First-principles data

We ran HSE06 on r2SCAN geometries on a Zn atom (bonded to 4 O; 3.48 Å from the defect) at an O vacancy (charge +2; the missing O was bonded to 3 In and 1 Zn; nearest metals In at 2.3 Å, In at 2.3 Å, In at 2.4 Å, Zn at 2.8 Å and Zn at 3.3 Å) in amorphous indium gallium zinc oxide with an atomic ratio of In:Ga:Zn = 2:1:3 (remark: such values missed their lab check; a learned potential made the glass) and found that its ⁶⁷Zn quadrupolar coupling constant C_Q is 11.2 MHz.
When the band of the O-H stretch of hydrogen-bonded OH bonded to two Hf (the lower in wavenumber of 2 such; one mode per cell) at the reacting site after the step O-H* + O-HfCl3* → (O)2HfCl2* + HCl (earlier: HfCl4 binds at O-H and loses Cl as HCl) on amorphous HfO2 with 6.7 OH per nm² (1.2 nm² cell) is calculated with DFT-PBEsol (remark: one small patch, and a learned potential made the glass; the product may have lower forms), the average interatomic distance in the bonds that stretch is 0.988 Å.
When Si on N's site next to Ti on Si's site in beta-Si3N4 in P63/m (in its lowest form at each charge) is calculated with DFT-r2SCAN (remark: not checked against measurements), the (+/0) CTL above the VBM is 2.14 eV, the pressure derivative of the (+1/0) level position above the valence-band maximum is -80 meV/GPa and the pressure coefficient of the depth of the (+1/0) charge transition level below the conduction band edge is 94 meV/GPa.
When N on O's site next to O on N's site in Si2N2O in Cmc21 (in its lowest form at each charge) is calculated with DFT-HSE06 (remark: the supercell may bias an open shell's anisotropy; not checked against measurements), the sensitivity of the defect formation energy to biaxial tensile strain in the (001) plane, charge state +1, electron chemical potential at the VBM is -6 meV/% and the strain derivative of the defect formation energy under uniaxial tension along [100], charge state +1, Fermi level at the VBM is -8 meV/%.
We ran DFT-r2SCAN on Al on the Ni site at the (111) twin boundary in MnP-type NiSi (one solute atom per 1.14 nm²) (remark: not checked against measurements) and found that its solute binding energy at the most stable site relative to a substitutional site in bulk NiSi, negative if bound is -1.33 eV.
When the aqueous cleavage of the Si-Si bond of SiF3-SiH2BH3⁻ (a cluster model of boron-doped silicon) by F⁻ (3 further explicit waters, etchant at 1 mol/L, associative path) is calculated with B3LYP-D4/C-PCM (remark: this method missed its lab check; continuum solvation is poor at so high a charge; a lower path may exist), the Gibbs energy change at 25 °C on going from the structure at the foot of the ωB97M-V barrier to the one at its top is 160.3 kJ mol⁻¹.
We ran optB86b-vdW on r2SCAN geometries on Au migration by the vacancy mechanism in NbN in P-6m2 (on N's site, paired with a vacancy of N) (remark: not checked against measurements; activation energies built on it missed their lab check) and found that its in-plane migration barrier, (001) plane is 3.34 eV, its Em (3D), upper bound is 4.20 eV and its energy of the highest solute–vacancy exchange transition state above the lowest-energy solute–vacancy pair is 1.50 eV.
When an O atom (bonded to 2 In, 1 Ga and 1 Zn; 2.74 Å from the defect) at an O vacancy with one H 2.9 Å away (charge -1; as H on metal; the missing O was bonded to 2 In, 1 Ga and 1 Zn; the metals nearest to the vacant site are Ga at 1.6 Å, In at 1.9 Å, Zn at 2.3 Å, In at 2.3 Å and Zn at 3.0 Å) in amorphous indium gallium zinc oxide with an atomic ratio of In:Ga:Zn = 2:1:1 is calculated with DFT-r2SCAN (remark: not checked against measurements; a learned potential made the glass; it may ionize in a larger cell; metals trap two of the electrons, and in HSE06 such forms are almost never as stable as charge +1; without the cell's charged background, about 0.2 eV higher per unit of positive charge; with the core hole its sign may differ), the O 1s XPS binding energy shift (initial-state approximation) referenced to the mean of all O sites in the defect-free film is -0.06 eV and the ΔEB(O 1s, initial state) with respect to the same site in the defect-free cell is 0.11 eV.
We ran PBEsol on HSE06 geometries on Y on Al's site next to Zr on Al's site in alpha-Al2O3 in R-3c (charge -1, spin 1, about C1 symmetry, nucleus: Zr with 6 O at 2.09 to 2.22 Å, part of the defect and with the most spin) (remark: not checked against measurements; the sign means little, as η is near 1) and found that its ⁹¹Zr quadrupole coupling constant CQ is -28.1 MHz.
We ran r2SCAN+rVV10 on rev-vdW-DF2 geometries on an ordered monolayer of the amine C12H27N (R-NH2 → RNH2*, R = dodecyl) on bare Ni(111) (4.81 molecules per nm², 1 per cell) (remark: not checked against measurements; uncertain by about 0.2 μB) and found that its adsorption-induced change in the spin magnetic moment of the ferromagnetic slab is -0.3 μB per molecule.
When a Ga atom (bonded to 4 O at 1.81 to 1.88 Å) (the 3rd highest in coupling of 4 such) in amorphous Ga-Zn mixed oxide with a molar Ga-to-Zn ratio of 5:1 (defect-free, quenched sample 6) is calculated with r2SCAN with semicore states (remark: such values missed their lab check; a learned potential made the glass), the gallium-71 quadrupolar coupling C_Q is 14.3 MHz.
We ran r2SCAN+rVV10 on the WF6/GaSb(110) adsorption system with a bare substrate (coverage 0.63 per nm², intact) (remark: the gap nearly closes, so it's sensitive to the cell and method) and found that its surface deformation energy is 0.01 eV, its adsorbate strain energy (distortion/interaction analysis) is 0.07 eV, its interaction energy between the deformed adsorbate and the deformed surface is -0.53 eV and its dispersion component of the adsorption energy from the nonlocal correlation functional is -0.24 eV.
When Sn on Mg's site in Mg3CdTe4 in P-43m (an ordered alloy, in the growth that favours it most, with chemical potentials relative to the elements of 0 eV for Sn and -1.49 eV for Mg) is calculated with r2SCAN+rVV10 with HSE06 band edges (remark: not checked against measurements), the E_form at the VBM (q = +2) is -1.11 eV, the E_form at the VBM (q = +1) is -0.25 eV, the E_form at the VBM (q = 0) is 1.08 eV, the E_form at the VBM (q = -1) is 3.99 eV, the E_form at the VBM (q = -2) is 6.84 eV and the E_form (EF at midgap) is 1.08 eV.
When the reaction B-C + CH3OH → B-OCH3 + H-C of one molecule with one B-C bond in a-SiBCN containing 8 at.% H (Si28B24N54C8H10 cell) (at one 1.55 Å bond picked as typical, with the attacked B bonded to 2 N and 1 C, and the leaving C to 2 B and 2 Si at angles of 99°, 111° and 118° to the bond) is calculated with PBE0-D3(BJ) on r2SCAN+rVV10 geometries (remark: the glass is a bond-switching model; this glass's gap and easiest reactions may be those of defects), the calculated band gap at Γ of the host cell before the molecule is added is 4.09 eV, the calculated Γ–Γ gap of the periodic cell at the reactant-complex geometry is 4.11 eV, the calculated E_LUMO − E_HOMO at Γ for the TS cell is 4.15 eV and the calculated product-state energy gap of the cell at the Gamma point is 4.25 eV.
We ran PBEsol on r2SCAN geometries on the recoil ejection of OH from the surface of α-cristobalite SiO2(101) bearing 4.9 F per nm², subsequently dosed with 0.6 HF per nm² (kick along the outward normal to the group OH as a whole, which has 1 O-Si bond to the surface and whose O lies 0.61 Å below the highest atom, 1.63 nm² cell at 0 K) (remark: not checked against measurements) and found that its unrelaxed removal energy of neutral OH (all atoms fixed) is 6.27 eV.
We ran PBEsol on HSE06 geometries on Ga on P's site in zinc-blende InP in F-43m (charge 0, spin 1, about C3v symmetry, nucleus: In with 3 P at 2.54 to 2.57 Å and 1 Ga at 2.69 Å, 2.69 Å from the atom with the most spin, mean of 3 alike) (remark: the ground state is unsure; the isotropic part lacks core polarization) and found that its isotropic hyperfine coupling constant a_iso for ¹¹⁵In is 261 MHz and its axial component of the ¹¹⁵In hyperfine tensor, (A∥ − a_iso)/2 is 37.7 MHz.
We ran r2SCAN ΔSCF on r2SCAN+rVV10 geometries on a C atom (bonded to 3 H and N; 1.5 Å above the adsorbate-free surface's top heavy atom; one of 2 alike) of intact adsorbed Hf(NEtMe)4 on pristine bixbyite-type In2O3(111) (coverage 0.56 per nm²) (remark: not checked against measurements) and found that its core-level shift of C 1s, referenced to C bonded to 3 H and N in isolated Hf(NEtMe)4, mean of 4 such atoms is 0.19 eV, its C 1s ΔEi, initial-state part, relative to C bonded to 3 H and N in gaseous Hf(NEtMe)4, averaged over 4 such atoms is 1.32 eV and its C 1s core-level shift, final-state (screening) term, referenced to the average over 4 C bound to 3 H and N in gaseous TEMAH is -1.13 eV.
We ran DFT-PBEsol on tin cluster (n = 3) on a monolayer MoSe2 support (lowest form found, unreacted with the surface) (remark: the same calculation in r2SCAN+rVV10 missed its lab check; the program warned about an electronic state) and found that its per-atom atomisation energy of the adsorbed cluster into gas-phase atoms, leaving the clean slab is 2.43 eV.
We ran LAK on r2SCAN geometries on an O atom (bonded to 2 Ga and 2 Zn; 2.85 Å from the defect) at an O vacancy (charge 0; the missing O was bonded to 2 Ga and 1 Zn; nearest metals Ga at 1.5 Å, Ga at 1.6 Å, Zn at 2.4 Å, Zn at 3.1 Å and Ga at 3.2 Å) in amorphous Ga-Zn mixed oxide with a molar Ga-to-Zn ratio of 2:1 (remark: such values missed their lab check; a learned potential made the glass) and found that its electric quadrupole coupling constant C_Q of the O-17 nucleus is -2.73 MHz.
We ran r2SCAN with HSE06 band edges on Y on Mg's site in MgZnO2 in Pmc21 (an ordered alloy, in the growth that favours it most, with chemical potentials relative to the elements of -4.76 eV for Y and -2.66 eV for Mg) (remark: the host itself is unstable; the chemical potentials are unsure; not checked against measurements) and found that its E_form at the VBM (q = +1) is -2.18 eV and its E_form (EF at midgap) is -0.25 eV.
When Ni migration by the vacancy mechanism in VN in P-6m2 (on N's site, paired with a vacancy of N) is calculated with DFT-r2SCAN, the Bader atomic charge of nickel in the transition-state configuration is -0.76 e, the magnetic moment of Ni at the transition state is 0 Bohr magnetons, the transition-state relaxation volume is 11.7 Å³, the minimum Ni-V distance at the transition state is 2.13 Å and the minimum Ni-N distance at the transition state is 2.66 Å.
When a single gas-phase pair of neutral Hf and Hg atoms (lowest electronic state found, relative to the separate atoms) is calculated with scalar-relativistic r2SCAN (remark: not checked against measurements; lacks spin-orbit coupling, which matters here), the interatomic potential energy U(r) at r = 1.1 Å is 197.6 eV, the interatomic potential energy U(r) at r = 1.2 Å is 126.9 eV, the interatomic potential energy U(r) at r = 1.3 Å is 82.80 eV, the interatomic potential energy U(r) at r = 1.4 Å is 54.68 eV, the interatomic potential energy U(r) at r = 1.5 Å is 36.47 eV and the interatomic potential energy U(r) at r = 1.6 Å is 24.47 eV.
When a Ga atom (bonded to 4 O; 3.95 Å from the defect) (the lower in coupling of 2 such) at interstitial H (charge -1; as a hydroxyl; nearest metals Ga at 2.5 Å, In at 2.7 Å, Ga at 3.1 Å, In at 3.2 Å and Ga at 3.2 Å) in amorphous In-Ga oxide (In:Ga = 1:2) is calculated with LAK on r2SCAN geometries (remark: such values missed their lab check; a learned potential made the glass; the structure isn't a minimum in HSE06; metals trap two of the electrons, and in HSE06 such forms are almost never as stable as charge +1; includes a lasting rearrangement of the glass), the gallium-71 quadrupolar coupling C_Q is 13.6 MHz.
We ran DD-PBE0 on HSE06 geometries on a vanadium dopant on a Ga site in monoclinic gallium sesquioxide (charge +1, spin 1/2, on the Ga site with 6 O at a mean 2.00 Å, about Cs symmetry, nucleus: V with 6 O at 1.87 to 2.07 Å, part of the defect and with the most spin) (remark: not checked against measurements) and found that its vanadium-51 quadrupolar coupling CQ is -7.60 MHz.